{"compound": "CaHgF4", "space_group": "P4/mmm", "method": "DFT (PBEsol)", "remark": "doubtful: two programs disagree under PBEsol", "optical constant k at λ = 193 nm": 0.529}
{"compound": "YLiO2", "space_group": "No. 166", "method": "EV93", "optical constant k at λ = 193 nm": 0.720, "directionally averaged long-wavelength refractive index": 1.805, "linear birefringence (e-ray index minus o-ray index)": -0.220}
{"compound": "Na2HgTe2", "space_group": "No. 139", "method": "DFT (PBEsol)", "optical constant k at λ = 193 nm": 1.627}
{"compound": "TlRbHgTe", "space_group": "No. 216", "method": "DFT (PBEsol)", "optical constant k at λ = 193 nm": 1.115, "linear birefringence (e-ray index minus o-ray index)": 0.000}
{"compound": "KSrSb", "space_group": "No. 129", "method": "DFT (PBEsol)", "optical constant k at λ = 193 nm": 1.126}
{"compound": "BeO", "space_group": "P42/mnm", "method": "G0W0+BSE", "optical constant k at λ = 193 nm": 0.000}
{"compound": "Rb2TiF6", "space_group": "Fm-3m", "method": "DFT (PBEsol)", "remark": "doubtful: two programs disagree under PBEsol", "optical constant k at λ = 193 nm": 0.408}
{"compound": "Sr3Sc2O5Te", "space_group": "P4/mmm", "method": "DFT (PBEsol)", "optical constant k at λ = 193 nm": 1.772}
{"compound": "K2Na2SSe", "space_group": "P4mm", "method": "AK13", "optical constant k at λ = 193 nm": 0.107, "directionally averaged long-wavelength refractive index": 1.661, "linear birefringence (e-ray index minus o-ray index)": -0.001}
{"compound": "Ca2HfS4", "space_group": "I4/mmm", "method": "DFT (PBEsol)", "optical constant k at λ = 193 nm": 1.594}
{"compound": "SrMgAlNbO6", "space_group": "No. 216", "method": "DFT (PBEsol)", "optical constant k at λ = 193 nm": 0.518, "directionally averaged long-wavelength refractive index": 2.171, "linear birefringence (e-ray index minus o-ray index)": 0.000}
{"compound": "Rb2KIrO6", "space_group": "No. 225", "method": "DFT (PBEsol)", "optical constant k at λ = 193 nm": 1.435}
{"compound": "LiSrAs", "space_group": "P63/mmc", "method": "SOGGA11", "optical constant k at λ = 193 nm": 1.984}
{"compound": "K2Cs2SSe", "space_group": "No. 99", "method": "AK13", "optical constant k at λ = 193 nm": 0.910, "directionally averaged long-wavelength refractive index": 1.694}